compound & symmetry & case & theory & remark & result \\
\hline
CHOH(a) → HCO(a) + H(a) on the Si-terminated (110) face of Mo$_5$Si$_3$ & - & - & harmonic transition-state theory on RPBE//rev-vdW-DF2 & - & log10 k$_{fwd}$ (s⁻¹) at 200 °C 5.7; log10 k$_{fwd}$ (s⁻¹) at 300 °C 7.0; log10 k$_{fwd}$ (s⁻¹) at 400 °C 7.9; log10 of the reverse rate constant in s⁻¹ at 300 °C, per site at unit coverages 0.2 \\
β-Si$_3$N$_4$(0001) with NH$_2$ and NH coverages of 6.0 and 6.0 nm⁻² & - & band of the Si-N stretch of NH2 bonded to Ru and Si (one mode per cell) at the reacting site after the step Ru(chd)(CO)3 → Ru(chd)(CO)2* + CO (chd = 1,3-cyclohexadiene), 1.5 nm² cell & r2SCAN+rVV10 & not checked against measurements; the product may have lower forms & infrared intensity per cell for polarization perpendicular to the surface 43 km/mol \\
wurtzite ZnO & P63mc & Se on O's site, in its lowest form at each charge & DFT-HSE06 & not checked against measurements & (+2/+1) charge transition level above the VBM at -2% biaxial strain in the (001) plane 0.124 eV \\
amorphous Ga-Zn oxide (Ga:Zn = 1:1) & - & O atom (bonded to 2 Ga and 1 Zn; 2.34 Å from the defect) at an O vacancy (charge 0; the missing O was bonded to 1 Ga and 3 Zn; nearest metals Zn at 1.4 Å, Zn at 1.8 Å, Zn at 2.1 Å, Ga at 2.2 Å and Ga at 3.5 Å) & LAK on r2SCAN geometries & such values missed their lab check; a learned potential made the glass & nuclear quadrupole coupling constant C_Q of ¹⁷O 4.40 MHz \\
addition WOF$_4$(g) + HF(g) → W(OH)F$_5$(g) & - & - & PBE0-D3(BJ)//ωB97X-D3(BJ) (ωB97X-V for some structures) & not checked against measurements & ΔH‡(298 K) relative to separated reactants on the singlet surface 55.3 kJ/mol \\
baddeleyite (ZrO$_2$) & - & W substituting for Zr, charge +1, spin 1/2, about C1 symmetry, nucleus: Zr with 7 O at 2.05 to 2.27 Å, 3.44 Å from the atom with the most spin & r2SCAN on HSE06 geometries & not checked against measurements & quadrupole interaction constant eQV_zz/h for zirconium-91 -25.4 MHz \\
antimonselite (Sb$_2$Se$_3$) & - & Pd substituting for Sb, on the 4c site with 5 Se neighbours at a mean 2.84 Å & DFT-HSE06 & - & highest stable charge state 1 e; lower end of the stable charge-state range -3 e \\
amorphous oxide with a metal composition of In:Ga:Zn = 1:3:6 & - & Ga atom (bonded to 5 O; 3.97 Å from the defect) at an O vacancy holding one H (charge -1; as H on metal; the missing O was bonded to 2 Ga and 1 Zn; nearest metals Ga at 1.7 Å, Zn at 1.9 Å, Ga at 2.5 Å, Zn at 3.2 Å and Ga at 3.3 Å) & HSE06 on r2SCAN geometries & such values missed their lab check; a learned potential made the glass; it may ionize in a larger cell; metals trap two of the electrons, and in HSE06 such forms are almost never as stable as charge +1 & ⁷¹Ga QCC (C_Q) -20.5 MHz \\
amorphous oxide with a metal composition of In:Ga:Zn = 1:1:2 & - & Ga atom (bonded to 4 O; 3.51 Å from the defect) at interstitial H (charge -1; as H on metal; nearest metals Ga at 1.7 Å, Zn at 1.8 Å, Zn at 2.3 Å, Ga at 2.4 Å and Ga at 3.5 Å) & DFT-r2SCAN & such values missed their lab check; a learned potential made the glass; usually not the lowest form at this charge & ⁷¹Ga QCC (C_Q) -11.8 MHz; asymmetry η$_Q$ of the quadrupole coupling tensor 0.70 \\
H–Si(100)(2×1) with one Si–H bond per dimer atom & - & band of the C-C stretch of CH bonded to two C and Ru (mixed with the bend of CH bonded to two C and Ru; C-C stretch of CH2 bonded to two C; the highest in wavenumber of 3 such; one mode per cell) at the reacting site after the step Si-H* + Ru(EtCp)(dmpd) → Si-Ru(EtCp)* + Hdmpd (dmpd = 2,4-dimethylpentadienyl), 1.2 nm² cell & DFT-PBEsol & not checked against measurements; the product may have lower forms & infrared intensity per cell for polarization perpendicular to the surface 0.5 km/mol \\
the gas-phase ligand exchange GaF3 + SiH(CH3)3 → GaHF2 + SiF(CH3)3 & - & - & ωB97X-D3(BJ) & - & singlet TS entropy relative to isolated reactants (T = 298 K, p = 1 bar) -162.5 J/(mol K); ZPE(TS) − ΣZPE(isolated reactants) for the singlet path 2.9 kJ/mol \\
a single S adatom on Ta(110) & - & - & r2SCAN+rVV10 & - & shortest adatom–Ta bond length at the saddle point of the hop with the lowest activation energy 2.39 Å; perpendicular height at the transition state for the most favourable hop, referenced to the clean surface's highest atom 1.81 Å; Bader charge at the transition state of the lowest-barrier hop -1.03 e; magnitude of the adatom's Hirshfeld magnetic moment (spin only) at the easiest hop's transition state 0.00 μB \\
ZrSiO4 & I41/amd & interstitial H next to interstitial H, charge -1, spin 1/2, about C1 symmetry, nucleus: Zr with 8 O at 2.15 to 2.30 Å and 2 H at 2.29 to 2.46 Å, 3.63 Å from the atom with the most spin & DD-PBE0 on HSE06 geometries & not checked against measurements; this charge is never the stable one & quadrupole interaction constant eQV_zz/h for zirconium-91 24.4 MHz \\
vacant N site near the interface of SiO$_2$ on both polar faces of GaN & - & 3.9 Å into the GaN from interface 1, the Ga face, (0001), of GaN against SiO2 & DFT-r2SCAN & one site in one model; shallow levels aren't counted & lowest-energy charge state with the Fermi level at the GaN valence band edge 1 e; stable defect charge state at E$_F$ = E$_C$ of GaN 0.00 e \\
clean InAs(001) with the β2(2×4) reconstruction & - & reaction Si2H6(g) → SiH3* + SiH3* (dissociative adsorption; SiH3 goes to the In atom and SiH3 to the As atom) at a threefold atom at the trench's edge and the dimer atom that it bears (bare In and bare As), 2.96 nm² cell & transition-state theory on RPBE//r2SCAN+rVV10 & r2SCAN+rVV10 missed its lab check on barriers & log10(rate/s⁻¹) per free site from the gas at 1 Torr, 400 °C -10.7; log10(rate/s⁻¹) per free site from the gas at 1 Torr, 550 °C -8.4; log10(rate/s⁻¹) per free site from the gas at 1 Torr, 700 °C -6.8 \\
reaction of TiBr$_4$ with PH$_3$ to form Ti(PH$_2$)Br$_3$ and HBr in the gas phase & - & - & r2SCAN-D4//ωB97X-D3(BJ) & the same calculation in ωB97M-V missed its lab check on activation energies & ΔH‡(298 K) relative to separated reactants on the singlet surface 137.1 kJ/mol \\
OH⁻-induced splitting of GeH$_2$(OH)-SeGeH$_3$ (GeSe model cluster) at its Ge–Se bond under aqueous conditions & - & 3 further explicit waters, etchant at 1 mol/L, direct path with no adduct & ωB97M-V/SMD//B3LYP-D4 & this method missed its lab check & Gibbs free energy of association of the separated reactants into the reactant complex at 25 °C 5.8 kJ/mol; activation free energy with respect to the isolated reactants at 25 °C (Ge–Se scission with Ge–O formation and H transfer) 41.5 kJ/mol; relative free energy of the product complex (PC) at 25 °C, with the sum of the isolated reactants set to zero -20.3 kJ/mol \\
amorphous GaZnO_x (Ga/Zn = 5/1) & - & O atom (bonded to 3 Ga at 1.88 to 1.89 Å) (the higher in coupling of 2 such), defect-free, quenched sample 6 & DFT-r2SCAN & such values missed their lab check; a learned potential made the glass & nuclear quadrupole coupling constant C_Q of ¹⁷O 5.83 MHz; asymmetry η$_Q$ of the quadrupole coupling tensor 0.44 \\
anatase TiO$_2$ & - & Ni substituting for Ti, charge -2, spin 1, about D2d symmetry, nucleus: Ni with 6 O at 2.01 to 2.09 Å, part of the defect and with the most spin & DD-PBE0 on HSE06 geometries & transition-metal guests' couplings missed their lab check; much of the isotropic part may be the PAW potential's error; the orbital term is left out, and may be large & ⁶¹Ni isotropic hyperfine coupling constant a$_{iso}$ 66.7 MHz \\
dissociation of adsorbed CHCCHCHC to adsorbed CHCCH and CHC on N-terminated ε-TaN(10$\bar{1}$1) & - & - & RPBE//rev-vdW-DF2 & the barrier may be far too high, as the path may not begin at the reactant's lowest pose & energy barrier for the surface reaction from the adsorbed initial state 1.11 eV \\
amorphous In-Ga-Zn oxide (In:Ga:Zn = 1:2:1) & - & Zn atom (with a share of the trapped electrons; neighbours O at 1.92, 2.07 and 2.34 Å; nearest metal In at 2.53 Å; 4.04 Å from the defect) at interstitial H (charge -1; as a hydroxyl; nearest metals Zn at 2.3 Å, Zn at 2.4 Å, Ga at 2.6 Å, Zn at 2.8 Å and Ga at 3.1 Å) & HSE06 ΔSCF on r2SCAN geometries & not checked against measurements; a learned potential made the glass; metals trap two of the electrons, and in HSE06 such forms are almost never as stable as charge +1; without the cell's charged background, about 0.2 eV higher per unit of positive charge & Zn 2p core-level binding energy shift relative to the Zn average in the defect-free film 0.15 eV \\
alpha-Al2O3 & R-3c & Cl on O's site next to Zr on Al's site, charge +1, spin 1/2, about C1 symmetry, nucleus: O with 3 Al at 1.85 to 2.04 Å and 1 Zr at 2.20 Å, 2.2 Å from the atom with the most spin & PBEsol on HSE06 geometries & - & isotropic ¹⁷O HFCC -2.42 MHz; anisotropic ¹⁷O hyperfine coupling constant b (A∥ = a + 2b) -3.38 MHz; ¹⁷O C$_Q$ 2.18 MHz; atomic spin population (Voronoi partitioning) 0.039 electrons \\
clean Au(111) surface after uptake of 4.6 O atoms/nm² & - & reaction O(g) → O(surface), 0.87 nm² cell & r2SCAN+rVV10 & this method missed its lab check; a rebuilt layer, which a real surface needn't reach & mean reaction energy between zero coverage and this coverage -2.98 eV \\
reaction Cu(cyclo[CH2CH2CHCHCH2CHCHCH])(hfac)* → Cu(hfac)* + cyclo[CH2CH2CHCHCH2CHCHCH]* on Al/Cu-terminated θ-CuAl2(101) & - & hfac: hexafluoroacetylacetonate & r2SCAN+rVV10//rev-vdW-DF2 & this method puts whole depositions too far uphill; a bond is so stretched that an adsorbate may be little more than its pieces & surface reaction energy ΔE, each adsorbate in its own cell -0.49 eV \\
the reaction Ni(CH2CHCH2)2* → Ni(CH2CHCH2)(CH2CHCH)* + H* on Ni/Si-terminated NiSi(111) precovered with 7.8 Ni per nm² & - & 1.16 nm² cell & rev-vdW-DF2 & this method missed its lab check on clean surfaces' barriers; the barrier may be far too high, as the path may not begin at the reactant's lowest pose; a lower path, on which other bonds change too, may exist; it binds differently on the clean surface & transition-state energy relative to that on the clean surface, both referenced to the gas phase -0.80 eV \\
a shorted capacitor of wurtzite Al0.67Sc0.33N (0001) between Pt(111) electrodes & - & 8 cation planes thick, ordered alloy with zigzag chains of the rarer cation, fcc Pt strained to fit the film, single domain, with 1/3 F added for each outermost cation at its top interface, polarized away from the top interface & r2SCAN+rVV10 & not checked against measurements; an interface reacted & fraction of the bulk out-of-plane polarization retained at the center of the film 101 % \\
Hf-site Y near the a-HfO$_2$/a-InGaZn$_4$O$_7$ interface & - & 0.7 Å into the amorphous HfO2 from interface 1, at a site bonded to 5 O & DFT-HSE06 & one site in one model; a metastable level; this method missed its lab check; includes rebonding & energy of the vertical -1 → 0 charge transition level measured from the valence band edge of amorphous InGaZn$_4$O$_7$ 0.31 eV; E$_{relax}$ after vertical transition (-1 → 0) 1.28 eV; configuration-coordinate difference ΔQ between the 0 and -1 charge states 5.7 amu^½ Å \\
amorphous oxide with a metal composition of In:Ga:Zn = 3:2:1 & - & In atom (with a share of the trapped electrons; neighbours O at 2.11, 2.18 and 2.21 Å; nearest metal In at 2.88 Å; 1.95 Å from the defect) at an O vacancy holding one H (charge -1; as H on metal; the missing O was bonded to 3 In; nearest metals In at 1.9 Å, In at 2.0 Å, In at 2.4 Å, In at 3.0 Å and Ga at 3.5 Å) & DFT-r2SCAN & such values missed their lab check, which had only other elements; a learned potential made the glass; metals trap two of the electrons, and in HSE06 such forms are almost never as stable as charge +1 & ¹¹⁵In C_Q 323 MHz; asymmetry η$_Q$ of the quadrupole coupling tensor 0.39 \\
a regular O atom near the interface of HfO2 on Si(001) & - & 0.3 Å into the amorphous HfO2 from interface 1, the upper (001) face of Si against HfO2, total charge +1, reaction: H in a bond of the channel → H on the interface's O & HSE06 + transition-state theory with a kT/h prefactor & one path at one site in one model; more than one step, with one saddle converged; not checked against measurements & log10 of the zero-point-energy-corrected forward reaction frequency in Hz (s⁻¹) at 125 °C -9.1; log10 of the zero-point-energy-corrected forward reaction frequency in Hz (s⁻¹) at 400 °C 0.1; log10 k_−1 (k_−1 in s⁻¹, reverse step, ZPE-corrected) at 125 °C -0.2; log10 k_−1 (k_−1 in s⁻¹, reverse step, ZPE-corrected) at 400 °C 5.4 \\
MoS2 & - & recoiling Mo atom, 2H polytype, bonded to 6 S, 150-atom cell at 0 K, at r2SCAN+rVV10's lattice, kicked along [0.69 0.31 -1 -0.51], 31° from pointing at a bonded neighbour, on a line that passes 1.2 Å from the S atom 2.1 Å ahead & r2SCAN molecular dynamics & - & maximum excursion d$_{max}$ of the primary knock-on atom (PKA) following a recoil of 6.91 eV 0.85 Å; maximum excursion d$_{max}$ of the primary knock-on atom (PKA) following a recoil of 11.9 eV 1.79 Å; maximum excursion d$_{max}$ of the primary knock-on atom (PKA) following a recoil of 14.3 eV 2.14 Å; maximum excursion d$_{max}$ of the primary knock-on atom (PKA) following a recoil of 17.2 eV 2.71 Å; maximum excursion d$_{max}$ of the primary knock-on atom (PKA) following a recoil of 20.6 eV 3.69 Å; maximum excursion d$_{max}$ of the primary knock-on atom (PKA) following a recoil of 22.6 eV 4.16 Å \\
bare W(110) surface & - & surface W atom (bonded to H and 10 W; level with the adsorbate-free surface's top heavy atom) beside intact adsorbed Ta(NMe2)5, coverage 0.88 per nm² & RPBE ΔSCF on r2SCAN+rVV10 geometries & its lab check passed, but had no case like this; partly dissociated, with a bond stretched by over 18%; at best metastable, as a reacted form is lower & W 4f7/2 binding energy (referenced to the Fermi level, calibrated to one measured line) 31.13 eV; tungsten 4f7/2 core-electron binding energy shift (ΔCEBE) from the same level in the substrate -0.26 eV \\
gaseous Pt(OH)(Me-amd) & - & name: (N,N'-dimethylacetamidinato)(hydroxo)platinum & ωB97X-D3(BJ) & - & stockholder (Hirshfeld) charge on Pt 0.25 e; Hirshfeld charge on the OH ligand -0.27 e; Hirshfeld population analysis charge on the N,N'-dimethylacetamidinato ligand 0.02 e \\